Simulation summary

entrance-channel complex of the gas-phase Rh(CH₂CHCH₂)(CO) + N₂H₄ → Rh(CH₂CHCH₂)(NH₂)₂(CO) oxidative addition, calculated as a singlet
functional: ωB97X-D3(BJ)
ΔS with respect to the free reactants at 298 K and 1 bar: -162.1 J/(mol K)
total Hirshfeld charge of the reactant 1 fragment: -0.19 e

WC (P-6m2), Zr migration by the vacancy mechanism, on W's site, paired with a vacancy of W
functional: PBEsol on r2SCAN geometries
remark: the same calculation in r2SCAN missed its lab check; may not be converged with the cell's size
extrinsic diffusion activation energy (fixed vacancy concentration): 3.34 eV

CHCO(ads) → CHC(ads) + O(ads) on the Rh(100) surface
functional: harmonic transition-state theory on optB88-vdW//rev-vdW-DF2
remark: the same calculation in rev-vdW-DF2 missed its lab check on barriers
200 °C forward rate constant, log10(k/s⁻¹): -6.5
300 °C forward rate constant, log10(k/s⁻¹): -3.2
400 °C forward rate constant, log10(k/s⁻¹): -0.8
log₁₀(k_−1/s⁻¹), reverse step, per site with θ = 1 for each reacting adsorbate, T = 300 °C: -4.1

Nb₄N₃ (I4/mmm), gold diffusing by the vacancy mechanism, replacing niobium, with a niobium-site vacancy as its partner
functional: RPBE on r2SCAN geometries
remark: not checked against measurements
vacancy–solute binding energy, positive for attraction: 0.78 eV

OH-terminated α-cristobalite SiO₂(101) with 4.9 single Si-OH groups per nm², band of the bend of CH bonded to two C and Mg (the 3rd highest in wavenumber of 4 such; 2 modes per cell) at the reacting site after the step O-SiMe3* + MgCp2 → O-Mg(C5H5)* + Si(C5H5)Me3 (earlier: SiMe3(NMe2) binds at O-H and loses NMe2 as HNMe2), supercell cross-section 1.6 nm²
functional: rev-vdW-DF2
remark: not checked against measurements; the product may have lower forms
IIR per cell (E ⊥ surface): 3.3 km/mol

clean Ir(111), Cl atom (bonded to W; Cl-W 2.31 Å) of intact adsorbed WCl6, 0.98 nm⁻² coverage
functional: PBEsol ΔSCF on r2SCAN+rVV10 geometries
remark: its lab check passed, but had no case like this; at best metastable, as a reacted form is lower
EB(Cl 2p3/2) (EF = 0, calibrated to one experimental line): 197.97 eV

diamond cubic Si, pair made of substitutional gold and the sodium interstitial, charge +1, spin 1/2, about Cs symmetry, nucleus: Na with 9 Si at 2.52 to 2.84 Å and 1 Au at 2.68 Å, part of the defect, 4.47 Å from the atom with the most spin
functional: hybrid DFT (HSE06)
remark: the ground state is unsure
sodium-23 electric quadrupole coupling constant eQV_zz/h: -0.32 MHz
∫(ρ↑ − ρ↓) dV over the atom's Voronoi cell: 0.006 electrons

solid Pb(C6H12NS2)2 (C6H12NS2 has SMILES CCN(C(=S)[S-])C(C)C), molecular crystal, space group C2/c, 2 formula units per primitive cell
functional: rev-vdW-DF2
lowest optic mode frequency at the Brillouin-zone centre: 22 cm-1